Simulation summary

DFT (PBE) predicts that ZrAgZnC2 (I-4m2) (-0.8% biaxial strain in the (001) plane) (remark: without LO-TO splitting) has a top optical phonon of 610 cm⁻¹.